- S1 Sc2 Si1, slab cut parallel to the (112̄0) plane, thickness ≈ 7 Å, indexed as {110} in the underlying cubic cell: mTASK workfunction 3.44 eV
- Np4 O3 S1 (Pm3̄m, no. 221): r2SCAN maximum site-projected spin moment 3.607 μ_B
- cobalt gold telluride Co₂AuTe₄ (I4₁/amd, no. 141), neutral O at an interstitial site, relative to the pure elements, supercell of 28 atoms: PBEsol formation energy -0.52 eV
- O1 S2 Sb2 (100) surface (Cmc2₁, no. 36), d_slab = 5.8 Å: WC (remark: doubtful: the cells may differ in a second way, such as a distortion that only some of them made, so their differences needn't come from the stated change) ionization potential 5.20 eV
- Ca2MnBr6 (C2/m), sheet, 1 layer: SCAN hole conductivity effective mass (directional harmonic mean) 1.191 mₑ, maximum site-projected spin moment 4.529 μ_B
- triclinic IrTe2 (P-1): PBEsol formation enthalpy -0.26 eV per atom
- BaVO2H (P4/mmm), neutral Ba vacancy, 30-atom cell, from the pure elements: PBEsol formation energy 3.65 eV
- intermetallic MgZrPtAg (110) surface (F4̄3m, no. 216), d_slab = 4.6 Å: LDA (remark: doubtful: it includes the strain energy of another functional's geometry) E_surf 1.66 J/m^2
- intermetallic Hf₂Ni₂Zn₃ (C2/m, no. 12): PBEsol atomic volume 14.7 Å^3/atom
- BeHg3S4 (P-43m): HSE06 atomic volume 22.5 Å^3/atom
- BaPtAuBi2 (P21/m), (100) surface, 10.0 Å film: r2SCAN+SOC workfunction 3.64 eV
- Ti2Ru3RhAl2 (Pmm2), neutral Ru vacancy (next to 2 Al and 6 Ti), 32-atom cell, from the pure elements: SevenNet-l3i5 (machine-learned potential) formation energy 2.73 eV
- titanium selenide Ti₂Se (C2/m, no. 12), (100) surface, d_slab = 6.9 Å: HSE06 workfunction 4.00 eV
- Ti2As (P31m), Nb substituting for Ti (12-fold site), 1 in 18: MACE-MPA-0 (machine-learned potential) substitutional energy 0.52 eV
- aluminum tantalum oxide AlTaO₄ (P2/c, no. 13): r2SCAN formation enthalpy -3.24 eV per atom
- La1 O1 Se2 Te1 (100) surface (P4/nmm, no. 129), d_slab = 4.1 Å: r2SCAN E_surf 0.48 J/m^2